Computed values

At the HISS level, Fe4Ir [I4/m] (+3% uniaxial strain along [110]) shows a theoretical band gap of 0.00 eV.
According to PBEsol+SOC, Sc4HfTiIn6 [I4/mmm, no. 139] has a theoretical band gap of 0.00 eV.
According to GGA-PBEsol, Zr2CO [P4mm] has a theoretical band gap of 0.00 eV.
At the HSE level, Ag2AuSn2 [P3m1, no. 156] (on the lattice of Pd2AuSn2) shows a theoretical band gap of 0.00 eV.
According to SCAN+rVV10, Zr2Al [P63/mmc] (on the lattice of Ti2Al) has a theoretical band gap of 0.00 eV. Measurements on unstrained Zr2Al (phase not stated) find a band gap of 0 eV (metallic, no gap).
At the HSE level, SnZrSe4 [I-4, no. 82] (on the lattice of SnGeSe4) shows a theoretical band gap of 1.76 eV.
At the evGW@r²SCAN level, In4Al3P6Sb [Cm, no. 8] shows a theoretical band gap of 2.00 eV.
According to HSE, SrLaPd2As2 [P-3m1, no. 164] has a theoretical band gap of 0.00 eV.
According to GGA-PBEsol, SnSi2 [Imm2, no. 44] (on the lattice of GeSi2) has a theoretical band gap of 0.00 eV.
At the HSE level, CuBTeSe [Cc] shows a theoretical band gap of 1.94 eV.
At the r²SCAN-L level, InGaSSe [Cm] (-1.5% biaxial strain in the (001) plane) shows a theoretical band gap of 1.55 eV.
At the HSE level, BeZnSeTe [P3m1, no. 156] (at 1 GPa) shows a theoretical band gap of 2.35 eV.